At the GGA-PBE level, Zr9Co2P4 (P4/mbm) shows a formation energy of -1.0 eV per atom. At the GGA-PBEsol level, zincblende SiGe shows a polycrystalline shear modulus in the Voigt-Reuss-Hill approximation of 55.37 GPa, a Hill Young's modulus E_H of 135.3 GPa, a stiffness matrix element C11 of 136.0 GPa, a stiffness matrix element C12 of 53.58 GPa and a stiffness matrix element C44 of 67.49 GPa.